Calculated properties

We ran r2SCAN on the Cu5In (100) surface [No. 65] (slab thickness = 5.7 Å) and found that its surface energy is 1.4 J/m².